{"compound": "BaNaAuF6", "space_group": "C2", "method": "HSE06", "computed Eg (direct) [eV]": 4.024}
{"compound": "MgIr2Ga", "space_group": "Fm-3m", "method": "PET-OMat-S (machine-learned potential)", "lowest Γ-point phonon frequency excluding acoustic modes (imaginary reported as negative) [cm^-1]": 133.7}